Si: silicon with 1 Pt and 1 H added, structure 06604e; PBEsol; net change in energy since the start: -0.19 eV